First-principles data

| Formula | Symmetry | System | Method | Remark | Result |
|---|---|---|---|---|---|
| the gas-phase dissociation CH2tBu⁺ (rearranged) → Me2C=CH2⁺ + CH3 | - | parent molecule: neopentyl radical | ωB97M-V//ωB97X-D3(BJ) | not checked against measurements | 0 K dissociation energy 3.39 eV |
| pristine Mo(110) | - | reaction [C2H5O]* + MoO2Cl2 → Cl* + [C2H5O]MoO2Cl* at a full inhibitor layer of ethanol (bound by EtOH → C2H5O* + ½ H2; 5.9 per nm²), 1.54 nm² supercell, gas pressure 10 Pa | transition-state theory on optB88-vdW//r²SCAN+rVV10 | not checked against measurements; from a constrained structure, not a true saddle; the adsorbed precursor is ionized, so this holds only at about one per cell; the top may be a constrained point on the way into the layer; with estimated vibrations | log10 of the rate constant from the adsorbed state in s⁻¹ at 400 °C 7.5 |
| Pd3Tl2S2 | R-3m | r2SCAN structure | r2SCAN meta-GGA | - | ρ₀λ product along a (constant mean free path approximation) 24.8 ×10⁻¹⁶ Ω m²; product of bulk resistivity and electron mean free path for current along c, with constant mean free path 24.0 ×10⁻¹⁶ Ω m²; ρλ product (constant mean free path, from the direction-averaged conductivity) 24.5 ×10⁻¹⁶ Ω m² |
| gaseous MnBr(CO)5 | - | name: bromopentacarbonylmanganese | binary-encounter-Bethe (BEB) theory on Hartree-Fock orbitals with an ωB97M-V threshold | not checked against measurements; its ionization threshold is unsure; Hartree-Fock's electronic state may differ from DFT's | Maxwellian EII rate coefficient at kT_e = 2 eV 6.7e-16 m³/s; Maxwellian EII rate coefficient at kT_e = 3 eV 4.3e-15 m³/s; Maxwellian EII rate coefficient at kT_e = 5 eV 2.4e-14 m³/s; Maxwellian EII rate coefficient at kT_e = 10 eV 1.2e-13 m³/s |
| amorphous In-Ga-Zn oxide (In:Ga:Zn = 2:2:1) | - | In atom (bonded to 5 O at 2.05 to 2.37 Å), defect-free, quenched sample 4 | HSE06 on r²SCAN geometries | such values missed their lab check, which had only other elements; a learned potential made the glass; the sign means little, as η is near 1 | indium-115 quadrupolar coupling C_Q -214 MHz |
| bare Ru(0001) surface | - | C atom (in C4H10AlO; bonded to H, O and 2 C) of reacted AlMe2(OiPr) (split into C4H10AlO (on Ru) and CH3 (on Ru)), adsorbate coverage of 0.99 per nm² | r²SCAN ΔSCF on r²SCAN+rVV10 geometries | its lab check passed, but had no case like this; other products may be lower | C 1s XPS peak position on a Fermi-referenced binding-energy scale calibrated with one measured line 285.97 eV |
| the reaction Ta(CH3)3(NH2)Cl2* + H* → Ta(CH3)2(NH2)Cl2* + CH4* on N-terminated ε-TaN(10-11) | - | - | rev-vdW-DF2 | this method puts whole depositions too far uphill; a bond is so stretched that an adsorbate may be little more than its pieces; a pose with a barely broken bond is lower | ΔEr (each adsorbed species calculated separately) -1.61 eV |
| interstitial chlorine impurity just beneath the (111) face of platinum | - | Cl areal density 2.1 nm⁻², energetically preferred site between 2.15 and 4.3 Å deep | RPBE on rescaled rev-vdW-DF2 geometries | the same calculation in rev-vdW-DF2 missed its lab check on pure metals; a host atom moved far off its site | chlorine incorporation energy for μ_Cl = E(HCl) − ½ E(H₂) (gas-phase references, negative if exothermic) 4.42 eV; energy relative to adsorbed Cl 4.47 eV |
| benzene adsorbed on amorphous SiO2 with 4.1 Si-CH3 per nm² | - | non-dissociative adsorption, θ = 0.69 nm⁻² | HSE06-D3//r²SCAN+rVV10 | not checked against measurements; one small patch, and a learned potential made the glass | adsorption energy, defined as E(adsorbate/surface) − E(surface) − E(free adsorbate) -0.71 eV |
| the reaction SiBr2* → SiBr* + Br* on Si-terminated hexagonal MoSi2(10-11) | - | - | harmonic transition-state theory on RPBE//rev-vdW-DF2 | - | log10 of the forward rate constant in s⁻¹ at 200 °C 10.4; log10 of the forward rate constant in s⁻¹ at 300 °C 10.7; log10 of the forward rate constant in s⁻¹ at 400 °C 11.0; log10 of the fraction of gas-phase collisions with the surface that lead to reaction at 300 °C 0.0 |
| amorphous InGaZnO₄ | - | In atom (with a share of the trapped electrons; neighbours O at 2.13, 2.20, 2.29 and 2.33 Å; nearest metal Zn at 2.66 Å; 1.62 Å from the defect) at an O vacancy (charge 0; the missing O was bonded to 1 In, 2 Ga and 1 Zn; nearest metals In at 1.6 Å, Zn at 2.0 Å, Ga at 2.3 Å, Ga at 2.5 Å and Ga at 2.8 Å) | HSE06 on r²SCAN geometries | such values missed their lab check, which had only other elements; a learned potential made the glass | indium-115 quadrupolar coupling C_Q -158 MHz; asymmetry parameter of the nuclear quadrupole interaction 0.49 |
| CsCl-type IrAl(110) / about 10 Å of melt-quenched TaN / CsCl-type IrAl(110) junction | - | energetically most favorable of 3 small supercell samples, bottom-to-top layer order, in-plane alignment with close-packed rows parallel | DFT (PBEsol) | the same calculation in r2SCAN missed its lab check; a learned potential made the glass | W_sep,rigid at the weakest cut 4.36 J m⁻²; work of separation after relaxation at the weakest rigid cleavage plane 3.84 J m⁻²; rigid work of separation (between the lower IrAl and the TaN) 5.11 J/m²; rigid work of separation (between the TaN and the upper IrAl) 4.84 J/m² |